Computed values

| Formula | Symmetry | Case | experimental value | Method | Remark | Electron affinity [eV] |
|---|---|---|---|---|---|---|
| Bi₂InO₄F(010) slab | C2/m | 8.5 Å thick film | - | vdW-DF-cx | - | 3.85 |
| BeZnSn2As4 | I-4 | (100) surface, 8.6 Å film | - | r2SCAN | - | 4.14 |
| MgSiPAs | - | (010)-oriented film, ~8 Å slab cut parallel to {110} of the tetragonal parent structure, with Bi occupying the outermost As sites | - | r2SCAN | - | 4.02 |
| PbMn₂Cl₆(11-20) slab | P-31m | 9.7 Å thick film | - | r2SCAN | - | 3.69 |
| Hf₂TiSe₆ | - | freestanding sheet | - | TASK | - | 5.00 |
| ordered In₀.₂₅Ga₀.₂₅Al₀.₅P(100) slab | I-42m | 13.9 Å thick film | - | LDA | - | 4.32 |
| γ-MnSe(10-10) slab | - | 7.2 Å thick film | - | SCAN+rVV10 | not the ground state | 3.97 |
| BaBF₅(100) slab | Pmn2₁ | 9.9 Å thick film | - | HSE06 | - | 1.21 |
| Pb₃Sn₂S₂Te₃(010) slab | Cm | 6.5 Å thick film | - | HSE06 | - | 3.85 |
| K₂MgGeS₄(100) slab | I-42m | 11.4 Å thick film | - | r2SCAN | - | 2.96 |
| alpha-cristobalite SiO2 | P41212 | (101) surface, 4.1 Å film | SiO2 (amorphous): electron affinity = 0.9 eV (300 K, approximate) | r2SCAN+D4 | - | 2.25 |
| SrGe2As2 | - | sheet | - | mBEEF | - | 3.95 |
| BaCuAs(001) slab | P2₁3 | 13.2 Å thick film | - | HSE06 | - | 1.85 |
| ordered BeHg₀.₅Zn₀.₅Te₂(11-20) slab | P3m1 | 4.2 Å thick film | - | r2SCAN | - | 3.18 |
| In2PbF4 | I4/mmm | sheet, 2 layers | - | HSE06 | - | 3.24 |
| In₃P₂As(100) slab | Pmn2₁ | 4.2 Å thick film | - | r2SCAN+D4+SOC | - | 3.52 |
| BaAgBi(11-20) slab | P-6m2 | 9.7 Å thick film | - | r2SCAN | - | 3.01 |
| HfTiSnS₆ | - | freestanding sheet | - | HSE06 | doubtful | 5.59 |
| CdPbAsP(010) slab | Cc | 8.6 Å thick film | - | r2SCANh | - | 4.30 |
| ordered In₀.₅Al₀.₅P₀.₂₅As₀.₇₅(11-20) slab | P3m1 | 10.3 Å thick film | - | MS-B86bl | - | 3.64 |
| InGa5Se5S | Cm | sheet, 2 layers | - | r2SCAN+D3(BJ) | doubtful | 3.68 |
| Sr₄SbTe₂Cl(100) slab | I4/mmm | 9.8 Å thick film | - | PBEsol | - | 2.55 |
| PtS₂(001) slab | Fd-3m | 12.5 Å thick film | - | LDA | - | 5.72 |
| B1 NaCl(001) slab | - | 11.2 Å thick film | NaCl (Fm-3m): electron affinity = 0.5 eV (single crystal, from Ag vacuum threshold minus Ag contact barrier, internal photoemission threshold) | PBEsol | - | 1.67 |
| ScCuSSe | C2/m | (100) surface, 6.2 Å film | - | PBEsol | - | 4.17 |
| ordered Mg₀.₅Cd₀.₅S₀.₅Se₀.₅(100) slab | Pmn2₁ | 8.3 Å thick film | - | LDA | - | 4.11 |
| ordered Zr₀.₅Ti₀.₅S₂ | - | freestanding sheet | - | PBEsol | - | 5.72 |
| HfNAt | Pmmn | freestanding sheet, 2 monolayers | - | SCAN+rVV10 | - | 3.84 |
| KZnP | P-6m2 | (11-20) surface, 12.1 Å film | - | LDA | - | 2.70 |
| Li₂TlAsI₆(11-20) slab | R-3 | 10.8 Å thick film | - | PBEsol | - | 4.41 |
| KCO₂H(100) slab | Cmcm | 11.7 Å thick film | - | WC | - | 2.48 |
| Ba₄SbTe₂Br(100) slab | I4/mmm | 3.4 Å thick film | - | SCAN | - | 1.89 |